DFT results

Formula, Method, Remark, Result
Pnma TcP3 (100)/P42/mnm magnesium fluoride (110) stack, r²SCAN+rVV10, -, ideal work of separation (W_sep) 0.418 J/m2; minimum atom–atom distance between film and substrate 2.24 Å; interface dipole Δ -0.00497 eV
Pnma SrCaGe (100)/P2/c zinc tungstate (010) stack, r²SCAN+rVV10, -, ideal work of separation (W_sep) 1.12 J/m2; minimum atom–atom distance between film and substrate 2.32 Å; interface dipole Δ -1.81 eV
Fm-3m Co2FeAl(100) on Fm-3m Cu(100), r²SCAN+rVV10, -, ideal work of separation (W_sep) 3.24 J/m2; minimum atom–atom distance between film and substrate 2.32 Å; contact potential -0.383 eV
P6/mmm scandium diboride (10-11)/P63/mmc AuSn (10-10) stack, r²SCAN+rVV10, -, ideal work of separation (W_sep) 2.00 J/m2; minimum atom–atom distance between film and substrate 2.13 Å; contact potential -0.543 eV
P63/mmc BaAgSb (0001)/P63mc beryllium oxide (11-20) stack, r²SCAN+rVV10, -, ideal work of separation (W_sep) 0.359 J/m2; minimum atom–atom distance between film and substrate 2.97 Å; interface dipole Δ -0.418 eV
P21/m zirconium triselenide (101)/Cmc21 Cs2Se3 (010) stack, r²SCAN+rVV10, -, ideal work of separation (W_sep) 0.278 J/m2; minimum atom–atom distance between film and substrate 3.46 Å; interface dipole Δ 1.79 eV
"Cmcm YSi(001) on P63/mmc V2GaC(0001), fit 3", r²SCAN+rVV10, -, ideal work of separation (W_sep) 2.98 J/m2; minimum atom–atom distance between film and substrate 2.47 Å; contact potential -1.67 eV
P42/nmc zirconia (001)/Fm-3m lutetium nitride (100) stack, r²SCAN+rVV10, -, ideal work of separation (W_sep) 1.55 J/m2; minimum atom–atom distance between film and substrate 2.15 Å; interface dipole Δ 1.01 eV
F-43m GaSb(110) on I-42d CuAlTe2(110), r²SCAN+rVV10, -, ideal work of separation (W_sep) 1.13 J/m2; minimum atom–atom distance between film and substrate 2.51 Å; interface dipole Δ -0.0521 eV
I41/amd Sn(110) on Fm-3m Ac(100), r²SCAN+rVV10, -, ideal work of separation (W_sep) 1.93 J/m2; minimum atom–atom distance between film and substrate 3.37 Å; contact potential 1.91 eV
"I4/mmm indium (101)/Pm-3m CuAu3 (100) stack, fit 2", r²SCAN+rVV10, -, ideal work of separation (W_sep) 2.23 J/m2; minimum atom–atom distance between film and substrate 2.70 Å; contact potential -0.960 eV
P-3m1 silicon ditelluride (0001)/P63/mmc ruthenium (0001) stack, r²SCAN+rVV10, -, ideal work of separation (W_sep) 2.33 J/m2; minimum atom–atom distance between film and substrate 2.57 Å; contact potential -0.425 eV
F-43m cadmium selenide (110)/Pm-3m lanthanum aluminate (110) stack, r²SCAN+rVV10, -, ideal work of separation (W_sep) 0.529 J/m2; minimum atom–atom distance between film and substrate 2.18 Å; interface dipole Δ 0.754 eV
F-43m LiZnP(110) on F-43m InP(110), r²SCAN+rVV10, -, ideal work of separation (W_sep) 1.53 J/m2; minimum atom–atom distance between film and substrate 2.40 Å; interface dipole Δ -0.601 eV
C2/m scandium disilicate (110)/C2/c yttrium oxyorthogermanate (20-1) stack, r²SCAN+rVV10, -, ideal work of separation (W_sep) 1.37 J/m2; minimum atom–atom distance between film and substrate 1.99 Å; interface dipole Δ 0.230 eV
I4/mcm Hf2Ge (101)/P63/mmc Zr2InN (0001) stack, r²SCAN+rVV10, -, ideal work of separation (W_sep) 3.32 J/m2; minimum atom–atom distance between film and substrate 2.64 Å; contact potential -1.01 eV
Fd-3m silicon (110)/Pnnm ruthenium diantimonide (110) stack, r²SCAN+rVV10, -, ideal work of separation (W_sep) 1.58 J/m2; minimum atom–atom distance between film and substrate 2.52 Å; interface dipole Δ 0.592 eV
P63/mmc Ta4AlC3 (0001)/Pnma antimony selenide (100) stack, r²SCAN+rVV10, this method failed a lab check: work of separation, ideal work of separation (W_sep) 2.51 J/m2
I4/mmm Li2CN2(101) on Fd-3m Ge(110), r²SCAN+rVV10, -, ideal work of separation (W_sep) 0.543 J/m2; minimum atom–atom distance between film and substrate 2.00 Å; interface dipole Δ -1.87 eV
"Pnma dicalcium germanide (001)/R-3m KPrO2 (10-14) stack, fit 2", r²SCAN+rVV10, -, ideal work of separation (W_sep) 0.691 J/m2; minimum atom–atom distance between film and substrate 2.31 Å; interface dipole Δ 2.01 eV
P63/mmc beryllium (10-10)/R-3m sodium azide (01-12) stack, r²SCAN+rVV10, this method failed a lab check: work of separation, ideal work of separation (W_sep) 0.615 J/m2
Pmmn Ag3Sn (100)/R-3m aluminum carbide (0001) stack, r²SCAN+rVV10, this method failed a lab check: work of separation, ideal work of separation (W_sep) 0.765 J/m2
I4/mmm SrGa4(112) on Fm-3m TaN(100), r²SCAN+rVV10, -, ideal work of separation (W_sep) 1.67 J/m2; minimum atom–atom distance between film and substrate 2.62 Å; contact potential 0.810 eV
I41/a hafnium germanate (001)/Fd-3m germanium (111) stack, r²SCAN+rVV10, -, ideal work of separation (W_sep) 0.566 J/m2; minimum atom–atom distance between film and substrate 2.04 Å; interface dipole Δ 0.166 eV
Fm-3m potassium telluride (110)/F-43m indium phosphide (110) stack, r²SCAN+rVV10, -, ideal work of separation (W_sep) 0.584 J/m2; minimum atom–atom distance between film and substrate 2.86 Å; interface dipole Δ -1.74 eV
"F-43m BN(110) on P42/nmc HfO2(101), fit 3", r²SCAN+rVV10, -, ideal work of separation (W_sep) 1.23 J/m2; minimum atom–atom distance between film and substrate 1.47 Å; interface dipole Δ 0.634 eV
gold (111)/calcium tungstate (001) stack, r²SCAN+rVV10, this method failed a lab check: a work of adhesion's change between two substrates, separation work 0.480 J/m2; W_adh (upper limit 2 × metal surface energy) 0.479 J/m2; wetting angle θ 127 degrees
Fm-3m lanthanum monotelluride (100)/Fm-3m lanthanum antimonide (100) stack, r²SCAN+rVV10, -, ideal work of separation (W_sep) 1.39 J/m2; minimum atom–atom distance between film and substrate 3.19 Å; contact potential -1.11 eV
"P-4m2 AlInP2 (100) [zincblende (110)]/Pnma strontium metatantalate (001) stack, fit 4", r²SCAN+rVV10, -, ideal work of separation (W_sep) 0.794 J/m2; minimum atom–atom distance between film and substrate 1.83 Å; interface dipole Δ 1.49 eV
ruthenium (0001)/Zr-terminated zirconium tin carbide (0001) stack, r²SCAN+rVV10, -, separation work 5.01 J/m2; W_adh (upper limit 2 × metal surface energy) 5.01 J/m2; wetting angle θ 57.0 degrees; film–substrate separation 2.41 Å
F-43m boron arsenide (110)/P213 ruthenium monosilicide (110) stack, r²SCAN+rVV10, -, ideal work of separation (W_sep) 2.47 J/m2; minimum atom–atom distance between film and substrate 1.99 Å; interface dipole Δ -0.556 eV
Pb(001) on Mo2C(110) (ζ-Fe2N structure), r²SCAN+rVV10, -, separation work 2.15 J/m2; W_adh (upper limit 2 × metal surface energy) 0.933 J/m2; wetting angle θ 0 degrees; film–substrate separation 1.78 Å